First-principles data

- orthorhombic PdRaCl5 (space group Immm, No. 71): r2SCAN+rVV10 shifted to the HSE06 gap onset of direct absorption at 10 per μm 1.59 eV, efficiency of an ideal solar cell 0.5 μm thick by direct absorption 26.6 %